Calculated properties

Task: estimate the binary-encounter-Bethe (BEB) theory on G0W0 levels//ωB97X-D3(BJ) result for gaseous TaCl2(NH2) (name: amidodichlorotantalum) (remark: not checked against measurements; a ground state's spin is unsure; spin-contaminated).
Answer: maximum total electron ionization cross section σ_max 15.3 Å² and position of the maximum in the electron ionisation cross-section 67 eV

Q: What does DD-r2SCAN give for the O-Ca pair (O_N–Ca_Al) in wurtzite AlN (lowest-energy configuration for each charge state) (remark: not checked against measurements)?
A: The minimum principal component of the elastic dipole tensor for q = 0 (positive = expansive) is 9.7 eV, the intermediate principal elastic dipole component, charge 0 (sign convention: positive = expansive) is 14.4 eV and the highest principal component of the elastic dipole tensor, P_max (charge state 0, positive for expansion of the host) is 18.7 eV.

Task: estimate the r2SCAN on HSE06 geometries result for the F-Al pair (F_O–Al_Ti) in rutile TiO2 (charge +1, spin 1/2, about C1 symmetry, nucleus: Al with 5 O at 1.85 to 1.94 Å and 1 F at 1.92 Å, part of the defect, 1.94 Å from the atom with the most spin).
Answer: spin density integrated over the atom's Voronoi cell -0.007 electrons

Task: estimate the GGA-PBEsol result for the band of the symmetric C-H stretch of CH2 bonded to C and Rh (mixed with the antisymmetric C-H stretch of CH3 bonded to C; symmetric C-H stretch of CH3 bonded to C; one mode per cell) at the reacting site after the step ZnEt2 → ZnEt* + Et* on bare Rh(111) surface (cell area 1.0 nm²) (remark: not checked against measurements; the product may have lower forms).
Answer: IR intensity per cell from the dynamic dipole normal to the surface 0.2 km/mol

Task: estimate the r²SCAN result for the nearest metal to an H on metal at an O vacancy holding one H (charge -1; with two electrons trapped on metals) in non-crystalline Ga2O3 (remark: such values missed their lab check; a learned potential made the glass; some sites aren't minima in HSE06; some sites include a lasting rearrangement of the glass).
Answer: magnitude of the ⁷¹Ga quadrupole coupling constant C_Q, averaged over 24 sites where the metal is Ga 25.1 MHz, lowest gallium-71 quadrupolar coupling magnitude C_Q across 24 sites where the atom is gallium 11.3 MHz, highest gallium-71 quadrupolar coupling magnitude C_Q across 24 sites where the atom is gallium 47.2 MHz, 1σ dispersion of the absolute quadrupole coupling constant C_Q of gallium-71 over 24 sites occupied by gallium 9.0 MHz, mean ⁷¹Ga NQCC magnitude C_Q, averaged over the 7 sites bonded to 3 O and 1 H 23.7 MHz and mean ⁷¹Ga NQCC magnitude C_Q, averaged over the 16 sites bonded to 4 O and 1 H 25.4 MHz

Q: What does HSE give for the N-F pair (N_O–F_O) in zircon-type ZrSiO4 (charge +1, spin 1/2, about Cs symmetry, nucleus: Si with 3 O at 1.62 to 1.63 Å and 1 N at 1.74 Å, 1.74 Å from the atom with the most spin)?
A: The spin density integrated over the atom's Voronoi cell is 0.014 electrons, the s-orbital spin population in the atom's PAW sphere is -0.004 electrons, the integrated p spin density inside the atomic PAW sphere is -0.005 electrons and the Nd↑ − Nd↓ in the atom's PAW sphere is 0.008 electrons.

Task: estimate the r²SCAN result for a Ga atom (bonded to 4 O; 3.88 Å from the defect) at an O vacancy (charge +2; the missing O was bonded to 3 Ga; nearest metals Ga at 2.1 Å, Ga at 2.3 Å, Ga at 2.7 Å, Ga at 2.7 Å and Ga at 3.8 Å) in amorphous In-Ga oxide (In:Ga = 1:5) (remark: not checked against measurements; a learned potential made the glass; without the cell's charged background, about 0.2 eV higher per unit of positive charge; with the core hole its sign may differ).
Answer: Ga 1s XPS binding energy shift (initial-state approximation) referenced to the mean of all Ga sites in the defect-free film -0.35 eV and Ga 1s binding energy shift in the initial-state approximation, relative to the same atom without the defect -0.04 eV

Q: What does optB88-vdW//rev-vdW-DF2 give for Al(CH3CH(CH2)CH3)2(acac) adsorbed on Al/Cu-terminated η2-CuAl(001) (axes b < c < a) (acac: acetylacetonate) (remark: the same calculation in rev-vdW-DF2 missed its lab check)?
A: The Ead (negative = bound) is -2.74 eV and the formation energy relative to Al(s), CH4(g), H2O(g) and H2(g) is 5.39 eV.

Task: estimate the optB88-vdW//rev-vdW-DF2 result for the reaction AlH(N(CH3)3)* → Al(N(CH3)3)* + H* on Al-terminated D023-ZrAl3(110) (remark: the same calculation in rev-vdW-DF2 missed its lab check).
Answer: activation energy from the adsorbed reactant 0.36 eV

Q: What does PBE0-D3(BJ)/SMD//B3LYP-D4 give for the aqueous oxidation of the Si-Si bond of SiF3-Si(SiH3)2GeH3 (a cluster model of SiGe) by H2O2 (3 further explicit waters, etchant at 1 mol/L, multistep oxidation) (remark: this method missed its lab check)?
A: The ΔGRC relative to isolated reactants (T = 25 °C) is 32.1 kJ/mol, the Gibbs free energy of the first transition state (Si-O bond formation and H transfer) relative to the separated reactants at 25 °C is 32.4 kJ/mol, the Gibbs energy of the addition intermediate at 25 °C measured from the isolated reactants is 27.3 kJ/mol, the Gibbs free energy of TS2 (Si–O formation, Si–Si and O–O cleavage, H transfer) relative to the separated reactants at 25 °C is 42.2 kJ/mol and the Gibbs free energy of the product complex relative to the separated reactants at 25 °C is -467.1 kJ/mol.

Q: What does HSE give for Si interstitial migration in c-BAs (path: the lowest for long-range travel, charge 0) (remark: a rival form or path lies close; not checked against measurements)?
A: The minimum eigenvalue of ΔPij = Pij(saddle) − ⟨Pij(ground state)⟩, averaged over orientations, P being the elastic dipole tensor (positive for expansion) is -12.2 eV, the middle eigenvalue of ΔP = P_saddle − ⟨P_ground state⟩, with ⟨ ⟩ the average over orientations (positive for lattice expansion) is -7.4 eV and the highest principal value of the activation elastic dipole tensor (saddle point minus orientation-averaged ground state, positive for expansion) is 14.4 eV.

Q: What does PBE0-D3(BJ) on r2SCAN+rVV10 geometries give for one triplet O2 molecule in amorphous HfO2 (at one cell's bottleneck, in a ring of 4 Hf and 4 O atoms, centred 1.73 Å from the nearest atom of the undisturbed glass, closest contact O to O 2.17 Å) (remark: not checked against measurements; a learned potential made the glass; bonds of the glass change; the search can miss sites where the gas takes an electron or reacts; for the intact gas, which may also react with the glass; the gas is partly an ion, which semilocal DFT favours; some of the gas's spin passes to the glass; a lower path may be missing; the top is approximate, as no saddle converged)?
A: The percolation barrier for permeation through the glass, measured from the free gas is 3.84 eV and the diffusion barrier (highest point on the lowest-barrier path through the glass, relative to the lowest-energy site) is 3.17 eV.